Calculated properties

Crystal, Symmetry, System, Theory, Remark, Result
OH-terminated α-cristobalite SiO₂(101) with 4.9 single Si-OH groups per nm², -, "band of the wag of CH2 bonded to two C (mixed with the twist of CH2 bonded to C and N; rock of CH2 bonded to C and N; the lower in wavenumber of 2 such; one mode per cell) at the reacting site after the step O-H* + SiMe3(NC4H8) → O-SiMe2(NC4H8)* + CH4, 1.6 nm² per periodic cell", GGA-PBEsol, such values missed their lab check in r2SCAN+rVV10; the product may have lower forms, harmonic frequency 1217 1/cm
amorphous Ga-Zn mixed oxide with a molar Ga-to-Zn ratio of 2:1, -, "O atom (neighbours Ga at 1.80 Å (which has 4 O), Ga at 1.83 Å (4 O)), defect-free, melt-quenched sample 6, broadened by 1 eV, energy scale aligned to the experimental peak of ZnO", LAK with a full core hole on r²SCAN geometries, not checked against measurements; a learned potential made the glass, maximum cross-section σ_max of the 1st of 2 O K-edge absorption peaks 1.20 Mb; O K-edge XAS peak cross-section (peak 2 of 2) 0.86 Mb
(606̄1) twin in WC-type TaN, -, -, GGA-PBEsol, not checked against measurements; a lower structure may exist, work of separation 4.04 J/m2
layer of (100)-oriented o-Hf₀.₅Zr₀.₅O₂ with an amorphous SiO₂ underlayer, -, Zr atom (bonded to 6 O at 2.03 to 2.49 Å and 1 N at 2.06 Å; bonded to the added N; 1.4 Å into the orthorhombic Hf0.5Zr0.5O2 from the interface) at an O vacancy with added N (charge -1; 0.3 Å into the orthorhombic Hf0.5Zr0.5O2 from the interface) in a stack, HSE, one small model of the interface; the alloy is an ordered stand-in, IAO atomic charge of zirconium in the electronic ground state 1.56 e
B-niobia, No. 15, "Co replacing Nb, chemical potentials referenced to the elemental phases", HSE, a hybrid suits this metal reservoir poorly; not checked against measurements, "ΔHf (EF = E_VBM + Eg/2) 7.52 eV; preferred defect charge q with the electron chemical potential at mid-gap -2 e; E_f(q = +4, EF = E_VBM) 3.71 eV; E_f(q = +3, EF = E_VBM) 4.16 eV; E_f(q = -2, EF = E_VBM) 11.60 eV; E_f(q = -3, EF = E_VBM) 13.87 eV"
MgZnO₂ (Pmc21) with 6.25% of the Mg sites occupied by Sb (1.3×10²¹ cm⁻³), -, "ordered-alloy crystal, periodically repeated neutral dopant, fixed undoped r2SCAN cell, mirror-only (m) site, no spin–orbit coupling", r²SCAN, "not checked against measurements; another form is close in energy, and other methods may prefer it; one dopant per cell can't show mixed charge states", number of free electrons per dopant atom 1
unsupported 6-cation-layer Hf₀.₅Zr₀.₅O₂ (1̄11) slab cleaved from the monoclinic P21/c phase, -, "Hf and Zr in alternating planes, unpassivated surfaces, 2 Sm replacing Hf and 1 O vacancy per 44-Å² cell, dopants centrally placed", LDA on r²SCAN+rVV10 geometries, not checked against measurements, solution energy of Sm taking up bixbyite Sm₂O₃ and giving off monoclinic HfO₂ 0.666 eV per Sm; abs. change in face-to-face E_vac offset (doped vs. undoped) 0.49 eV
amorphous Ga-Zn mixed oxide with a molar Ga-to-Zn ratio of 5:1, -, "Ga atom (bonded to 5 O at 1.85 to 1.99 Å) (the higher in coupling of 2 such), defect-free, melt-quenched sample 6", r²SCAN with semicore states, such values missed their lab check; a learned potential made the glass, ⁷¹Ga C_Q 10.0 MHz
the gas-phase dissociative electron attachment e⁻ + Ag(Me-amd) → Ag + Me-amd⁻, -, "Me-amd: N,N'-dimethylacetamidinato", CCSD(T)//ωB97X-D3(BJ), not checked against measurements, 0 K thermochemical limit for the reaction 0.27 eV
antipolar orthorhombic (Pbca) HfO2 with Gd on 12.5% of the cation sites and compensating vacancies on 3.12% of the O sites, -, "clamped to the polar phase's (111) plane at +2% biaxial strain, in its own lowest orientation, one quasi-random Hf28Gd4O62 cell", GGA-PBEsol, not checked against measurements, "shortest lattice parameter of the pseudocubic cell 5.098 Å; pseudocubic lattice parameter bpc, with apc ≤ bpc ≤ cpc 5.154 Å; maximum pseudocubic lattice parameter 5.263 Å"
monoclinic hafnium dioxide, -, "Y replacing Hf complexed with interstitial H, overall spin moment 1 μB when the defect charge is -1, 0 μB when it is -2, metastable arrangement when it is -2", HISS, one charge is never the lowest (negative U); a lower electronic state was found; the pair isn't bound at some charges; such values missed their lab check, E_abs for electron photoemission to the conduction band from q = -2 (vertical) 0.93 eV
unsupported (101) nanosheet comprising 8 cationic layers of orthorhombic Pca21-Hf₀.₅Zr₀.₅O₂, -, "c-axis polar, Hf and Zr planes alternating, in-plane biaxial strain of +3%, 1 × (OH⁻ on +P, H⁺ on −P) per 39 Å² cell", HSE06 on r²SCAN+rVV10 geometries, not checked against measurements; the bare film is only metastable; sensitive to the arrangement of H, "ΔIP vs. bare film (bulk VBM reference, mean of both surfaces) 0.28 eV"
6-layer stack of BN in Ab Ca Ab Bc Ca Ab stacking, -, "stacking listed bottom to top, anions in uppercase", LDA, not checked against measurements, mean electrostatic potential at the atomic positions in layer 2 referenced to that in layer 1 (bottom layer counted first) -126.4 mV; mean electrostatic potential at the atomic positions in layer 3 referenced to that in layer 2 (bottom layer counted first) 142.6 mV; mean electrostatic potential at the atomic positions in layer 4 referenced to that in layer 3 (bottom layer counted first) 147.7 mV; mean electrostatic potential at the atomic positions in layer 5 referenced to that in layer 4 (bottom layer counted first) 147.8 mV; mean electrostatic potential at the atomic positions in layer 6 referenced to that in layer 5 (bottom layer counted first) 131.4 mV
a C dangling bond (backed by three Si) with added Cl near the interface of Al2O3 on 4H-SiC(0001), -, "1.0 Å into the 4H-SiC from interface 2, the C face, (000-1), of 4H-SiC against Al2O3", HSE, one site in one model; a metastable level; a lower structure may be missing; includes a wider rearrangement of the stack; the carrier is trapped on other atoms nearby; this method missed its lab check, E(0/-1) − EV in terms of the 4H-SiC valence band edge 1.58 eV
palladium silicide, No. 189, "interstitial He, lowest-energy configuration, first shell of He: 9 Pd + 2 Si, host Si no longer on lattice sites, He chemical potential from He gas", r²SCAN, not checked against measurements, E_sol (no ZPE) 2.26 eV; ZPE-corrected solution energy 2.34 eV
O interstitial near the amorphous HfO₂/amorphous InGa₃Zn₂O₈ interface, -, "0.0 Å into the amorphous HfO2 from interface 2, bonded to 2 O at charge +2, bonded to 2 Hf + 1 In + 1 Zn at charge -2, Fermi level at the VBM of amorphous InGa3Zn2O8, against O2 molecules", HSE, one site in one model; the defect moves or rebonds away from this site; not checked against measurements, formation energy for a defect charge of 0 0.62 eV